DFT results

InAl5N5As (P3m1), neutral vacancy on the aluminum sublattice (V_Al) (site 4 of 5), 36-atom cell, from the pure elements by DFT-r2SCAN → formation enthalpy 3.90 eV
ordered In0.125Ga0.75Al0.125Sb (P1), neutral vacancy on the antimony sublattice (V_Sb) (site 7 of 8), 32-atom cell, from the pure elements by r²SCAN+rVV10 (remark: doubtful: it includes the strain energy of another functional's geometry) → formation enthalpy 3.33 eV
GeSi8C (Cm), neutral C vacancy, 60-atom cell, from the pure elements by DFT (LDA) (remark: doubtful: it includes the strain energy of another functional's geometry) → formation enthalpy 0.87 eV
In2GaAlAs4 (R3m), neutral Ga-on-Al antisite, 32-atom cell, from the pure elements by LAK (remark: doubtful: it includes the strain energy of another functional's geometry) → formation enthalpy 0.21 eV
YCu3P2 (P-1), neutral vacancy on the yttrium sublattice (V_Y), 24-atom cell, from the pure elements by PET-OMat-S (machine-learned potential) → formation enthalpy 3.08 eV
CrGaAl2 (I4/mmm), neutral aluminum-on-gallium antisite defect (Al_Ga), 32-atom cell, from the pure elements by DFT-r2SCAN → formation enthalpy -0.16 eV
Cd2HgSeTe2 (P3m1), neutral vacancy on the tellurium sublattice (V_Te) (site 3 of 4), 36-atom cell, from the pure elements by DFT-HSE06 (remark: doubtful: it includes the strain energy of another functional's geometry) → formation enthalpy 1.51 eV
AuSbS2 (P-1), neutral vacancy on the antimony sublattice (V_Sb), 32-atom cell, from the pure elements by r²SCAN+D3(BJ)-ATM → formation enthalpy 2.32 eV
BaTiNiP2 (I-4m2), neutral Ni-on-Ti antisite, 25-atom cell, from the pure elements by MACE-MPA-0 (machine-learned potential) → formation enthalpy 1.45 eV
Np3Se4 (I-43d), neutral Np vacancy, 28-atom cell, Np-rich by DFT-PBEsol (remark: doubtful) → formation enthalpy 0.54 eV
Sc4Ru3Ga (R-3m), neutral vacancy on the ruthenium sublattice (V_Ru) (8-fold site), 32-atom cell, from the pure elements by MACE-MPA-0 (machine-learned potential) → formation enthalpy 1.39 eV
TlAsSe3 (P2_1), neutral vacancy on the selenium sublattice (V_Se) (site 2 of 3), 40-atom cell, from the pure elements by DFT-PBEsol → formation enthalpy 0.33 eV
ScMnF5 (C2/c), neutral fluorine self-interstitial (F_i), 28-atom cell, from the pure elements by optPBE-vdW (remark: doubtful: it includes the strain energy of another functional's geometry) → formation enthalpy -3.16 eV
SnGe5 (P-3m1), neutral vacancy on the tin sublattice (V_Sn), 36-atom cell, Ge-rich by SG4 (remark: doubtful: it includes the strain energy of another functional's geometry) → formation enthalpy 0.27 eV
PtNi5GeSi5 (Pm), neutral vacancy on the nickel sublattice (V_Ni) (site 1 of 5), 24-atom cell, from the pure elements by PET-OMat-S (machine-learned potential) → formation enthalpy 1.94 eV
VCr4Al (F-43m), neutral V-on-Cr antisite, 24-atom cell, from the pure elements by r²SCAN+rVV10 → formation enthalpy -0.19 eV
HfTi7C2N2 (Pmm2), neutral C vacancy (site 1 of 2), 36-atom cell, from the pure elements by r²SCAN+SOC (remark: doubtful: it includes the strain energy of another functional's geometry) → formation enthalpy 2.90 eV
Ni2Al9 (P21/c), neutral Al-on-Ni antisite, 44-atom cell, Al-rich by DFT-r2SCAN → formation enthalpy 1.37 eV
ordered Cd0.125Hg0.375Zn0.5Te (Pmm2), neutral vacancy on the tellurium sublattice (V_Te) (next to 4 Zn), 32-atom cell, from the pure elements by DFT-HSE06 (remark: doubtful: it includes the strain energy of another functional's geometry) → formation enthalpy 3.49 eV
NaBiTi2O6 (P4mm), neutral vacancy on the sodium sublattice (V_Na), 40-atom cell, from the pure elements by DFT-r2SCAN → formation enthalpy 4.85 eV
Rb2OsF2Cl4 (C2/m), neutral vacancy on the fluorine sublattice (V_F), 36-atom cell, from the pure elements by DFT-r2SCAN → formation enthalpy 4.77 eV
Mn3Ga4 (R-3m), neutral vacancy on the manganese sublattice (V_Mn) (14-fold site), 28-atom cell, Ga-rich by PET-OMat-S (machine-learned potential) → formation enthalpy 0.53 eV
Cs2V5O13 (I4mm), neutral vacancy on the oxygen sublattice (v_O) (site 4 of 4), 40-atom cell, from the pure elements by DFT-HSE06 (remark: doubtful: it includes the strain energy of another functional's geometry) → formation enthalpy 5.10 eV
Co5B2Si (Fmmm), neutral B-on-Co antisite (4-fold site), 32-atom cell, from the pure elements by PET-OMat-S (machine-learned potential) → formation enthalpy 0.78 eV